Computed values

cubic ThPdSn (F-43m, no. 216) / r2SCAN+rVV10 / magnetic moment: 0.00 μ_B/atom
monoclinic Na<sub>2</sub>CdO<sub>2</sub> (C2/c, no. 15) / r²SCAN / magnetic moment: 0.00 μ_B/atom